A Ru<sub>i</sub> center in cubic yttria (#206) (at the lowest point of the migration energy curve) was studied in HSE06 (remark: not checked against measurements), where its defect relaxation volume in charge state +2 at E<sub>F</sub> = E<sub>VBM</sub> equals 6.6 Å^3 and its relaxation volume at charge +2, Fermi level at the bottom of the conduction band equals 15.8 Å^3.